With PBEsol, we obtain for cubic Pb3Ca (space group Pm-3m, no. 221) (remark: without LO-TO splitting) a highest phonon wavenumber at q = 0 (without LO–TO splitting) of 154 cm^-1.
With SevenNet-0 (machine-learned potential), we obtain for orthorhombic Pt10TiTa (space group Pmmm, no. 47) a bulk modulus of 217 GPa.
Calculations on HfPdPb (space group Pnma) with PBEsol yield a volume per atom of 20.5 Å³ per atom.
Calculations on tetragonal Ni5Pt2Fe2Mn (space group P4/mmm, no. 123) (+0.5% axial strain in the [100] direction) with PBEsol yield a near-Fermi-level density of states (DOS, window half-width ≈ 0.2 eV) of 1.286 states/eV per atom, a spin polarization ratio near the Fermi energy of -25.68 %, a largest single-site spin moment (m_max) of 3.167 μ_B, a strain energy Es of 0.233 meV per atom and a stress along the uniaxial loading direction (positive for tension) of 1.176 GPa.
With r2SCAN, we obtain for rhombohedral BiFe2CaO6 (space group R3, no. 146) (AFM stacking of FM (0001) layers) a volume per atom of 11.5 Å³ per atom.
With MACE-MPA-0 (machine-learned potential), we obtain for tetragonal CuTl2Cl2Br2 (space group I4/mmm, no. 139) (biaxially strained by +2% in the (110) plane) a strain energy Es of 1.863 meV per atom and an average in-plane normal stress (+ tensile, − compressive) of 0.451 GPa.
With HSE06, we obtain for hexagonal GeAs2O7 (space group P63/m, no. 176) a volume per atom of 13.8 Å³ per atom.
Calculations on rhombohedral SnMo2C (space group R3m, no. 160) with PBEsol yield a volume per atom of 14.5 Å³ per atom.
Calculations on hexagonal Fe3DyB2 (space group P6/mmm, no. 191) with r2SCAN (remark: doubtful) yield a volume per atom of 11.3 Å³ per atom.
Calculations on Fe3CoPtNi7 (space group Pmmm) (-1% biaxial strain in the (001) plane) with PBEsol yield a near-Fermi-level density of states (DOS, window half-width ≈ 0.4 eV) of 0.850 states/eV per atom, a spin polarization ratio near the Fermi energy of -55.34 %, a largest single-site spin moment (m_max) of 2.882 μ_B, a strain energy Es of 2.102 meV per atom and an average in-plane normal stress (+ tensile, − compressive) of -3.107 GPa.
With PBEsol, we obtain for tetragonal Sr2Ca2AsBiO (space group I4mm, no. 107) (biaxially strained by -1.5% in the (110) plane) an electron band mass of 0.17 m₀.
Calculations on monoclinic Y4N2STe2 (space group C2/m, no. 12) (ε = +1.6% along [001], all other strain components zero) with HSE06 yield a calculated electronic band gap of 1.57 eV.
Calculations on trigonal Al6Te2Se3S (space group P3m1, no. 156) (biaxially strained by +1% in the (0001) plane) with HSE06+D3 yield a lattice parameter a of 3.856 angstrom, a lattice constant c of 25.27 angstrom, a crystal density of 3.502 g/cc, an average nearest-neighbor distance of 2.500 angstrom, a smallest first-neighbour distance of tellurium of 2.610 angstrom and a longest Te bond length in the first coordination shell of 2.610 angstrom.
With HSE06, we obtain for monoclinic Tl5HF4 (space group C2/m, no. 12) (at the lattice parameters of Cs5HF4) a calculated Eg (direct) of 2.755 eV.
With PBEsol, we obtain for tetragonal IrNiCo4Ti2 (space group P4/mmm, no. 123) (at the lattice parameters of Ti2Co4IrPt) a net magnetic moment μ of 0.21 μB/atom.
With HSE06+D3, we obtain for Ga2TeS (space group P3m1) (P3m1 order with 17% unlike pairs) a calculated electronic band gap of 0.77 eV.
Calculations on monoclinic C4H6N2Se3 (space group P21/c, no. 14) with HSE06+D3 (remark: doubtful: two programs disagree under rVV10) yield an electron band mass of 2.97 m₀.
Calculations on ZnSc2SnO6 (space group R3) (on the lattice of ZnIn2SnO6) with DD-r2SCANH yield a photon energy at which the absorption coefficient reaches 10 μm⁻¹ of 6.158 eV, a reflectivity R(λ = 589 nm) of 10.17 %, a 589 nm refractive index of 1.936, an optical extinction coefficient at a wavelength of 589 nm of 0.000, a 193 nm refractive index of 2.486 and an optical extinction coefficient at a wavelength of 193 nm of 0.217.
Calculations on orthorhombic CZGS (space group Aem2, no. 39) with PBEsol yield a volume per atom of 18.2 Å³ per atom.
With HSE06+D3(BJ), we obtain for triclinic C16H15 (space group P-1, no. 2) (pressure: 1.5 GPa) (remark: doubtful: the cell isn't fully relaxed) a calculated electronic band gap of 1.70 eV.
With r2SCAN, we obtain for monoclinic GaAlY2ScN5 (space group Cm, no. 8) a volume per atom of 14.0 Å³ per atom.
With mBEEF, we obtain for pyrite-type SiN2 (ε = +2.4% along [001], all other strain components zero) an electron band mass of 0.61 m₀.
Calculations on cubic MnMoTa2 (space group Fm-3m, no. 225) with r2SCAN yield an E_f of -0.09 eV/atom.
Calculations on orthorhombic Al3InP3Sb (space group Pmm2, no. 25) (+2% axial strain in the [001] direction) with MACE-MPA-0 (machine-learned potential) yield a volume per atom of 24.2 Å³ per atom.